formula & theory & energy relative to the P3m1 structure [meV/atom] \\
\hline
4H-silicon carbide & PBE & -227.6 \\